compound	symmetry	theory	result
Cr3SeI6Br	P3m1	r2SCAN+U+rVV10	hole effective mass in the ab plane 1.3 m_e; hole effective mass along [001] 7.8 m_e
GdAuS2	R-3m	r2SCAN+rVV10	hole effective mass in the ab plane 0.85 m_e; hole effective mass along [001] 0.41 m_e
BaFe2CmO5	P4/mmm	r2SCAN+U	hole effective mass in the ab plane 3.0 m_e; hole effective mass along [001] 0.87 m_e
BaPt4P6	C2/c	r²SCAN	hole band mass in a direction inclined at 17° to [100] 0.37 m_e; hole effective mass along the b axis 0.49 m_e; hole effective mass at 17° from the c* axis 1.0 m_e